Simulation summary

Formula, Case, Functional, Result
second intermediate in the aqueous cleavage of the Si-N bond of SiF2-NH in the ring SiF2NH(SiH2NH)3 (a cluster model of silicon nitride) by HF with H3O⁺, "3 further explicit waters, etchant at 1 mol/L, its parts already together, associative path; at this point: adduct", B3LYP-D4/C-PCM, r(Si–N_leaving) 1.855 Å
third transition state in the aqueous cleavage of the Si-N bond of Si(NH2)(OH)2-NHSiH3 (a cluster model of silicon nitride) by HO2⁻ (keeping its O-O bond), "3 further explicit waters, etchant at 1 mol/L, associative path; at this point: Si-N breaks", B3LYP-D4/C-PCM, r(Si–N_leaving) 2.664 Å; imaginary frequency (absolute value) 132 cm-1
first transition state in the aqueous cleavage of the Si-N bond of Si(OSi(OH)3)(OH)2-NHSiH3 (a cluster model of nitride with silica on it) by HF with HCl, "3 further explicit waters, etchant at 1 mol/L, its parts already together, associative path; at this point: Si-F forms and H transfer", B3LYP-D4/C-PCM, r(Si–N_leaving) 1.862 Å; imaginary frequency (absolute value) 234 cm-1; forming Si–F bond distance 2.312 Å; attack angle relative to the bond to the leaving group 175 degrees
first transition state in the aqueous cleavage of the Si-N bond of Si(CH3)(NH2)2-NHSiH3 (a cluster model of SiCN) by two HF, "3 further explicit waters, etchant at 1 mol/L, its parts already together, associative path; at this point: Si-F forms", B3LYP-D4/C-PCM, r(Si–N_leaving) 1.712 Å; imaginary frequency (absolute value) 107 cm-1; forming Si–F bond distance 2.393 Å; attack angle relative to the bond to the leaving group 84 degrees
first TS for cleaving the Si-N bond of Si(NH2)3-NH2 (silicon nitride cluster) with aqueous F⁻, "6 further explicit waters, etchant at 1 mol/L, associative path; at this point: Si-F forms", B3LYP-D4/C-PCM, r(Si–N_leaving) 1.778 Å; imaginary frequency (absolute value) 152 cm-1; forming Si–F bond distance 2.282 Å; attack angle relative to the bond to the leaving group 175 degrees
fifth intermediate in the aqueous cleavage of the Si-N bond of SiF2-NH in the ring SiF2NH(SiH2NH)3 (a cluster model of silicon nitride) by water (helped by H3PO4), "3 further explicit waters, etchant at 1 mol/L, associative path; at this point: adduct", B3LYP-D4/C-PCM, r(Si–N_leaving) 1.940 Å
saddle point for the gas-phase SiH3N(CH3)2 + CH3CH(CH3)OH → SiH3OCH(CH3)2 + HN(CH3)2 protonolysis reaction, singlet PES, ωB97X-D3(BJ), breaking Si–N bond length 1.86 Å; MBO of the breaking Si–N bond 0.79; breaking H–O bond length 1.24 Å; MBO of the breaking H–O bond 0.46; forming Si–O bond length 2.07 Å; MBO(Si···O) for the bond being formed 0.49
the second intermediate in the aqueous cleavage of the Si-N bond of SiF3-N(CH3)SiH3 (a cluster model of SiCN) by OH⁻, "3 further explicit waters, etchant at 1 mol/L, associative path; at this point: adduct", B3LYP-D4/C-PCM, r(Si–N_leaving) 2.015 Å; Si-O bond length (entering group) 1.609 Å; angle between the newly formed bond and the leaving-group bond 94 degrees